Calculated properties

Neutral interstitial F in Cs3TeO4F (P-43m) (36 atoms per supercell) was studied in GGA-PBEsol, where its calculated gap between filled and empty levels equals 0.748 eV.